Simulation summary

Compound	Case	Theory	Remark	Final-state energy, E_FS, with the bare neutral site and NH3 in the gas phase as the energy zero [eV]
O vacancy near the interface of SiO2 on a Si0.75Ge0.25(001) layer strained to the Si lattice	2.0 Å into the amorphous SiO2 from interface 1, total charge 0, reaction: Si-Si + NH3 → Si-NH2 + H-Si	HISS	one path at one site in one model; an end point may not be fully relaxed; the path dips below its end; not checked against measurements	-0.13